{"formula": "K2TlTaO4", "sg": "Fmm2", "xc": "r2SCAN", "n-type DOS effective mass [m₀]": 2.6, "effective density of states in the conduction band at 300 K [cm⁻³]": 1e+20, "splitting between the lowest and second-lowest conduction bands [eV]": 1.06, "hole effective mass [m₀]": 2.8, "hole DOS mass mdh [m₀]": 3.0, "valence-band effective DOS at 300 K [cm⁻³]": 1.3e+20}
{"formula": "Rb2TiVS4", "sg": "Fddd", "xc": "r2SCAN+rVV10", "n-type DOS effective mass [m₀]": 2.3, "effective density of states in the conduction band at 300 K [cm⁻³]": 8.7e+19, "energy of the next same-spin conduction band above the lowest conduction band [eV]": 0.00, "energy offset to the CBM of the other spin channel [eV]": 0.05, "hole effective mass [m₀]": 2.3, "hole DOS mass mdh [m₀]": 3.2}
{"formula": "TlAc2PuO8", "sg": "P2/m", "xc": "r2SCAN", "n-type DOS effective mass [m₀]": 9.8, "effective density of states in the conduction band at 300 K [cm⁻³]": 7.7e+20, "energy of the next same-spin conduction band above the lowest conduction band [eV]": 0.11, "hole effective mass [m₀]": 5.8, "hole DOS mass mdh [m₀]": 4.4, "valence-band effective DOS at 300 K [cm⁻³]": 2.3e+20}
{"formula": "CsRbAgSb", "sg": "Ama2", "xc": "r2SCAN+rVV10", "n-type DOS effective mass [m₀]": 0.64, "effective density of states in the conduction band at 300 K [cm⁻³]": 1.3e+19, "splitting between the lowest and second-lowest conduction bands [eV]": 0.13, "hole effective mass [m₀]": 3.6, "hole DOS mass mdh [m₀]": 6.1, "valence-band effective DOS at 300 K [cm⁻³]": 3.8e+20}
{"formula": "Cd2GeI6", "sg": "R-3m", "xc": "r2SCAN+rVV10", "n-type DOS effective mass [m₀]": 1.2, "effective density of states in the conduction band at 300 K [cm⁻³]": 3.4e+19, "splitting between the lowest and second-lowest conduction bands [eV]": 0.05, "hole effective mass [m₀]": 1.4, "hole DOS mass mdh [m₀]": 4.9, "valence-band effective DOS at 300 K [cm⁻³]": 2.7e+20}
{"formula": "ordered Cd0.125Zn0.875Se", "sg": "F-43m", "xc": "r2SCAN", "n-type DOS effective mass [m₀]": 0.13, "effective density of states in the conduction band at 300 K [cm⁻³]": 1.1e+18, "splitting between the lowest and second-lowest conduction bands [eV]": 1.18, "hole effective mass [m₀]": 0.71, "hole DOS mass mdh [m₀]": 2.2, "valence-band effective DOS at 300 K [cm⁻³]": 8e+19}
{"formula": "Li4(O2)9", "sg": "P2_1/c", "xc": "r2SCAN", "n-type DOS effective mass [m₀]": 6.2, "effective density of states in the conduction band at 300 K [cm⁻³]": 3.9e+20, "energy of the next same-spin conduction band above the lowest conduction band [eV]": 0.00, "hole effective mass [m₀]": 8.6, "hole DOS mass mdh [m₀]": 6.0, "valence-band effective DOS at 300 K [cm⁻³]": 3.7e+20}
{"formula": "KTl2TiBr6", "sg": "P-1", "xc": "r2SCAN+U+rVV10", "n-type DOS effective mass [m₀]": 3.1, "effective density of states in the conduction band at 300 K [cm⁻³]": 1.4e+20, "energy of the next same-spin conduction band above the lowest conduction band [eV]": 0.03, "energy offset to the CBM of the other spin channel [eV]": 0.65, "hole effective mass [m₀]": 3.0, "hole DOS mass mdh [m₀]": 2.2}
{"formula": "Tl3Nd2DyTe6", "sg": "C2/m", "xc": "r2SCAN+rVV10", "n-type DOS effective mass [m₀]": 2.3, "effective density of states in the conduction band at 300 K [cm⁻³]": 8.7e+19, "splitting between the lowest and second-lowest conduction bands [eV]": 0.13, "hole effective mass [m₀]": 0.22, "hole DOS mass mdh [m₀]": 0.22, "valence-band effective DOS at 300 K [cm⁻³]": 2.5e+18}
{"formula": "Na2SrCeTe4", "sg": "P2/m", "xc": "r2SCAN+rVV10", "n-type DOS effective mass [m₀]": 30, "effective density of states in the conduction band at 300 K [cm⁻³]": 4.1e+21, "splitting between the lowest and second-lowest conduction bands [eV]": 0.00, "hole effective mass [m₀]": 1.6, "hole DOS mass mdh [m₀]": 4.2, "valence-band effective DOS at 300 K [cm⁻³]": 2.1e+20}
{"formula": "Sb5O7I", "sg": "P-62c", "xc": "r2SCAN+rVV10", "n-type DOS effective mass [m₀]": 1.5, "effective density of states in the conduction band at 300 K [cm⁻³]": 4.5e+19, "splitting between the lowest and second-lowest conduction bands [eV]": 0.23, "hole effective mass [m₀]": 1.3, "hole DOS mass mdh [m₀]": 2.9, "valence-band effective DOS at 300 K [cm⁻³]": 1.2e+20}
{"formula": "C6H12N2O8S2", "sg": "P-1", "xc": "r2SCAN+rVV10", "n-type DOS effective mass [m₀]": 6.2, "effective density of states in the conduction band at 300 K [cm⁻³]": 3.9e+20, "splitting between the lowest and second-lowest conduction bands [eV]": 0.06, "hole effective mass [m₀]": 14, "hole DOS mass mdh [m₀]": 11, "valence-band effective DOS at 300 K [cm⁻³]": 9.2e+20}
{"formula": "SrLaAgTe3", "sg": "Cmcm", "xc": "r2SCAN+rVV10", "n-type DOS effective mass [m₀]": 0.95, "effective density of states in the conduction band at 300 K [cm⁻³]": 2.3e+19, "splitting between the lowest and second-lowest conduction bands [eV]": 0.11, "hole effective mass [m₀]": 0.75, "hole DOS mass mdh [m₀]": 0.83, "valence-band effective DOS at 300 K [cm⁻³]": 1.9e+19}
{"formula": "Pb5Zr2Ti3O15", "sg": "Pmm2", "xc": "r2SCAN", "n-type DOS effective mass [m₀]": 5.4, "effective density of states in the conduction band at 300 K [cm⁻³]": 3.1e+20, "splitting between the lowest and second-lowest conduction bands [eV]": 0.36, "hole effective mass [m₀]": 0.62, "hole DOS mass mdh [m₀]": 0.79, "valence-band effective DOS at 300 K [cm⁻³]": 1.8e+19}
{"formula": "wurtzite InSb", "sg": "P63mc", "expt.": "InSb (zincblende, F-43m): hole mass = 0.4 m_e (300 K)", "xc": "r2SCAN+rVV10", "n-type DOS effective mass [m₀]": 0.016, "effective density of states in the conduction band at 300 K [cm⁻³]": 5e+16, "splitting between the lowest and second-lowest conduction bands [eV]": 0.38, "hole effective mass [m₀]": 0.48, "hole DOS mass mdh [m₀]": 0.75, "valence-band effective DOS at 300 K [cm⁻³]": 1.6e+19}
{"formula": "LiCuPdO4", "sg": "Imma", "xc": "r2SCAN", "n-type DOS effective mass [m₀]": 4.7, "effective density of states in the conduction band at 300 K [cm⁻³]": 2.5e+20, "energy of the next same-spin conduction band above the lowest conduction band [eV]": 0.00, "hole effective mass [m₀]": 2.1, "hole DOS mass mdh [m₀]": 3.9, "valence-band effective DOS at 300 K [cm⁻³]": 2e+20}
{"formula": "Y2S3", "sg": "Ia-3", "xc": "r2SCAN+rVV10", "n-type DOS effective mass [m₀]": 0.60, "effective density of states in the conduction band at 300 K [cm⁻³]": 1.2e+19, "splitting between the lowest and second-lowest conduction bands [eV]": 0.55, "hole effective mass [m₀]": 1.7, "hole DOS mass mdh [m₀]": 3.7, "valence-band effective DOS at 300 K [cm⁻³]": 1.8e+20}
{"formula": "CsSr2OsO5", "sg": "Immm", "xc": "r2SCAN", "n-type DOS effective mass [m₀]": 7.4, "effective density of states in the conduction band at 300 K [cm⁻³]": 5e+20, "energy of the next same-spin conduction band above the lowest conduction band [eV]": 0.00, "hole effective mass [m₀]": 9.1, "hole DOS mass mdh [m₀]": 9.0, "valence-band effective DOS at 300 K [cm⁻³]": 6.7e+20}
{"formula": "Rb2CaUSe4", "sg": "P2/m", "xc": "r2SCAN+rVV10", "n-type DOS effective mass [m₀]": 3.2, "effective density of states in the conduction band at 300 K [cm⁻³]": 1.4e+20, "energy of the next same-spin conduction band above the lowest conduction band [eV]": 0.18, "energy offset to the CBM of the other spin channel [eV]": 0.94, "hole effective mass [m₀]": 1.7, "hole DOS mass mdh [m₀]": 2.3}
{"formula": "Cu2In2SeS3", "sg": "C2", "xc": "r2SCAN", "n-type DOS effective mass [m₀]": 0.077, "effective density of states in the conduction band at 300 K [cm⁻³]": 5.4e+17, "splitting between the lowest and second-lowest conduction bands [eV]": 1.81, "hole effective mass [m₀]": 0.91, "hole DOS mass mdh [m₀]": 1.4, "valence-band effective DOS at 300 K [cm⁻³]": 4e+19}
{"formula": "La3O4Br", "sg": "Cmcm", "xc": "r2SCAN", "n-type DOS effective mass [m₀]": 1.0, "effective density of states in the conduction band at 300 K [cm⁻³]": 2.7e+19, "splitting between the lowest and second-lowest conduction bands [eV]": 0.21, "hole effective mass [m₀]": 4.5, "hole DOS mass mdh [m₀]": 5.7, "valence-band effective DOS at 300 K [cm⁻³]": 3.4e+20}
{"formula": "Ba4InTe5", "sg": "I4", "xc": "r2SCAN+rVV10", "n-type DOS effective mass [m₀]": 3.7, "effective density of states in the conduction band at 300 K [cm⁻³]": 1.8e+20, "energy of the next same-spin conduction band above the lowest conduction band [eV]": 1.17, "hole effective mass [m₀]": 2.8, "hole DOS mass mdh [m₀]": 3.8, "valence-band effective DOS at 300 K [cm⁻³]": 1.9e+20}
{"formula": "Cs4TlF5", "sg": "I4", "xc": "r2SCAN", "n-type DOS effective mass [m₀]": 3.7, "effective density of states in the conduction band at 300 K [cm⁻³]": 1.8e+20, "splitting between the lowest and second-lowest conduction bands [eV]": 0.27, "hole effective mass [m₀]": 3.2, "hole DOS mass mdh [m₀]": 7.0, "valence-band effective DOS at 300 K [cm⁻³]": 4.6e+20}
{"formula": "FrReF8", "sg": "P4/nmm", "xc": "r2SCAN", "n-type DOS effective mass [m₀]": 18, "effective density of states in the conduction band at 300 K [cm⁻³]": 2e+21, "splitting between the lowest and second-lowest conduction bands [eV]": 0.00, "hole DOS mass mdh [m₀]": 46, "valence-band effective DOS at 300 K [cm⁻³]": 7.8e+21, "valence-band separation Ev1 − Ev2 [eV]": 0.00}